Computed values

Within r²SCAN, orthorhombic Fe2YSi3 in Cmcm is found to have a nearest neighbours (Fe–Si) of 2.29 Å and a nearest neighbours (Y–Si) of 2.97 Å. Mn8O13F3 in P1 was studied in r2SCAN+U, where its nearest neighbours (Mn–O) equals 1.82 Å and its nearest neighbours (Mn–F) equals 1.94 Å. Ba2Cu2P2Te2O13 in C2/c was studied in r2SCAN+U, where its nearest neighbours (P–O) equals 1.52 Å, its nearest neighbours (Te–O) equals 1.86 Å, its nearest neighbours (Cu–O) equals 1.92 Å and its nearest neighbours (Ba–O) equals 2.70 Å. Tb7PtI12 in R-3 was studied in r2SCAN+rVV10, where its nearest neighbours (Tb–Pt) equals 2.72 Å and its nearest neighbours (Tb–I) equals 3.07 Å. orthorhombic MnGdCsO3 in Cmcm was studied in r2SCAN+U, where its nearest neighbours (Mn–O) equals 1.96 Å, its nearest neighbours (Gd–O) equals 2.34 Å and its nearest neighbours (Cs–O) equals 3.14 Å. orthorhombic HgAgBr3 in Cmc21 was studied in r2SCAN+rVV10, where its nearest neighbours (Hg–Br) equals 2.54 Å and its nearest neighbours (Ag–Br) equals 2.80 Å. Within r²SCAN, Hf2TiNbN in P4/mmm is found to have a nearest neighbours (Ti–N) of 2.04 Å, a nearest neighbours (Hf–N) of 2.25 Å and a nearest neighbours (Hf–Nb) of 3.04 Å. Within r2SCAN+U, rhombohedral CeK2CsF6 in R3 is found to have a nearest neighbours (Ce–F) of 2.31 Å, a nearest neighbours (K–F) of 2.58 Å and a nearest neighbours (Cs–F) of 2.89 Å.